First-principles data

β-silicon nitride, H_i–P_Si center, charge -1, spin 1/2, about C1 symmetry, nucleus: Si with 4 N at 1.74 to 1.75 Å, 3.0 Å from the atom with the most spin by PBEsol on HSE06 geometries (remark: this charge is never the stable one) → net spin within the atom's Voronoi cell 0.009 electrons
Si (silicon), Va_Si–Al_Si center, charge 0, spin 1/2, about C2h symmetry, nucleus: Si with 3 Si at 2.35 to 2.40 Å and 1 Al at 2.78 Å, 3.69 Å from the atom with the most spin, mean of 4 alike by PBEsol on HSE06 geometries (remark: sensitive to the k-mesh) → net spin within the atom's Voronoi cell 0.041 electrons
4H-SiC in P63mc, B on Si's site next to interstitial C, 4H polytype, charge 0, spin 1/2, on the hexagonal site of Si, about Cs symmetry, nucleus: Si with 4 C at 1.86 to 1.89 Å, 2.65 Å from the atom with the most spin, mean of 2 alike by PBEsol on HSE06 geometries → net spin within the atom's Voronoi cell 0.033 electrons
monoclinic HfO2 in P21/c, interstitial Li, charge 0, spin 1/2, about C1 symmetry, nucleus: Hf with 7 O at 2.05 to 2.26 Å and 1 Li at 2.43 Å, with the most spin by HSE (remark: this charge is never the stable one) → net spin within the atom's Voronoi cell 0.294 electrons, site-projected net spin of s character (PAW sphere) 0.002 electrons, p-orbital spin population in the atom's PAW sphere 0.004 electrons, atomic d spin population ρd (PAW sphere) 0.256 electrons